First-principles data

compound, space group, system, functional, remark, result, observed
Ni2SbTi, "Fm-3m, cubic", cell parameters taken from ZrNi2Sb, DFT-PBEsol, -, N(E) within ~0.2 eV of E_F 0.599 states/eV per atom; mean Fermi velocity ⟨v_F⟩ 3.728 10⁵ m/s; maximum local spin moment 0.000 μ_B, -
Nb6InGa, Pm-3, +1.2% uniaxial strain along [111], DFT-HSE06, "doubtful: the cells may differ in a second way, such as a distortion that only some of them made, so their differences needn't come from the stated change", N(E) within ~0.2 eV of E_F 0.855 states/eV per atom, -
Mg5Zr4, "I4/mmm, tetragonal", under biaxial strain of -2% in the (110) plane, DFT-r2SCAN, -, N(E) within ~0.2 eV of E_F 0.635 states/eV per atom; elastic strain energy 5.666 meV/atom; mean biaxial stress (tension positive) -1.939 GPa, -
Mo4V5, "P-3m1, trigonal", -, DFT-HSE06, -, N(E) within ~0.2 eV of E_F 0.717 states/eV per atom, -
LaPd, P63/mmc, -, DFT-HSE06, -, N(E) within ~0.2 eV of E_F 0.575 states/eV per atom; mean Fermi velocity ⟨v_F⟩ 5.296 10⁵ m/s, -
NiRuSi, "P4/nmm, tetragonal", -, WC, -, N(E) within ~0.2 eV of E_F 1.100 states/eV per atom; spin polarization around the Fermi energy -24.02 %; maximum local spin moment 0.628 μ_B, -
Co3PdPt2, "P3m1, trigonal", -, DFT-PBEsol, -, N(E) within ~0.2 eV of E_F 0.964 states/eV per atom; spin polarization around the Fermi energy -60.00 %; G_VRH 107.4 GPa; modulus of elasticity (Hill average) 280.8 GPa; C11 432.9 GPa; C12 167.8 GPa, -
HfTiNbSn, P4mm, +0.8% biaxial strain in the (001) plane, DFT-r2SCAN, -, N(E) within ~0.2 eV of E_F 0.656 states/eV per atom; mean Fermi velocity ⟨v_F⟩ 3.869 10⁵ m/s; elastic strain energy 1.582 meV/atom; mean biaxial stress (tension positive) 1.571 GPa, -
L10 FeNi, "P4/mmm, tetragonal", sheared by +3.38% between the [001] and [100] axes, DFT-HSE06, -, N(E) within ~0.2 eV of E_F 0.370 states/eV per atom; spin polarization around the Fermi energy -49.05 %; maximum local spin moment 3.038 μ_B, "unstrained Fe0.5Ni0.5 (alloy, Fm-3m): ordered moment 2.6 μB (for Fe, neutron diffraction and magnetometry)"
Mg4Pd2Y3, "C2/m, monoclinic", -, DFT-r2SCAN, -, N(E) within ~0.2 eV of E_F 0.532 states/eV per atom, -
CuGaScTe4, "P222, orthorhombic", -, TASK, -, N(E) within ~0.2 eV of E_F 0.620 states/eV per atom, -
Ti2WCo3AlGe2, Pm, -, DFT-r2SCAN, -, N(E) within ~0.2 eV of E_F 0.618 states/eV per atom; spin polarization around the Fermi energy -13.83 %; maximum local spin moment 1.066 μ_B, -